First-principles data

According to PET-OMAD-S (machine-learned potential), tetragonal Sr₂ScAsO₆ (space group P4/mmm) has an incompressibility of 143 GPa.
According to r2SCAN, rhombohedral Ga₄AlP₅ (space group R3m) (under +2.25% shear between [112̄0] and [11̄00]) has a ⟨d_NN⟩ of 2.352 Å, a distance from aluminum to the closest atom in its first coordination shell of 2.353 Å and a maximum distance from Al to its first-shell neighbors of 2.369 Å.